TaOBr2 in C2/m by vdW-DF-cx => D_calc 6.50 g/cc, energy relative to the most stable decomposition products -11 meV/atom
Al3 Mn2 in I4/mmm by r²SCAN => D_calc 4.46 g/cc, energy relative to the most stable decomposition products 35 meV/atom, E_coh 3.71 eV/atom, density of states at the Fermi level 0.34 per eV per atom
zinc-blende MgSe in F-43m by r2SCAN+rVV10 => D_calc 3.29 g/cc, energy relative to the most stable decomposition products 24 meV/atom, E_coh 3.71 eV/atom [measured: MgSe (phase not stated): cohesive energy 662 kJ/mol (heats of formation); MgSe (rock salt, Fm-3m): density 4.21 g/cm³]
SiS2 in P42/nmc by r2SCAN+rVV10 => D_calc 2.45 g/cc, energy relative to the most stable decomposition products 56 meV/atom, E_coh 4.35 eV/atom [measured: SiS2 (Ibam): cohesive energy 4.21 eV per atom (heats of formation); SiS2 (orthorhombic, Ibam): density 2.02 g/cm³]
manganese tetraboride in P63/mmc by r²SCAN => D_calc 4.55 g/cc, energy relative to the most stable decomposition products 103 meV/atom, E_coh 5.73 eV/atom, density of states at the Fermi level 0.16 per eV per atom [measured: MnB4 (monoclinic): density 4.45 g/cm³ (theoretical density)]
C4 O1 Sc1 Zr4 in I4/m by r²SCAN => D_calc 6.16 g/cc, energy relative to the most stable decomposition products 14 meV/atom, E_coh 7.46 eV/atom, density of states at the Fermi level 0.16 per eV per atom
C3 N1 Ti4 in R-3m by r²SCAN => D_calc 5.03 g/cc, energy relative to the most stable decomposition products 6 meV/atom, E_coh 7.04 eV/atom, density of states at the Fermi level 0.18 per eV per atom
C1 Cu1 F6 O1 Ta1 in P213 by r2SCAN+U+rVV10 => D_calc 3.79 g/cc, energy relative to the most stable decomposition products 88 meV/atom
O8 W3 Zn2 in P213 by r2SCAN+U => D_calc 8.95 g/cc, energy relative to the most stable decomposition products 171 meV/atom
ZrTeS in P21/m by r2SCAN+rVV10 => D_calc 4.92 g/cc, energy relative to the most stable decomposition products 14 meV/atom, E_coh 5.24 eV/atom, density of states at the Fermi level 0.04 per eV per atom
As2 B1 Be1 K1 in I-4m2 by r2SCAN+rVV10 => D_calc 3.83 g/cc, energy relative to the most stable decomposition products 276 meV/atom, E_coh 3.58 eV/atom
Mo1 V2 in P-3m1 by r²SCAN => D_calc 7.82 g/cc, energy relative to the most stable decomposition products 3 meV/atom, E_coh 5.09 eV/atom, density of states at the Fermi level 1.06 per eV per atom